CaMgCu2P2 [P-3m1] by r2SCAN meta-GGA => cell volume per atom 16.7 Å³/atom